Computed values

## LiGaTe2, (11-20) film, about 11 Å thick (on the ordered crystal's own axes), with Se for the outermost Te
r²SCAN results
electron affinity: 4.3 eV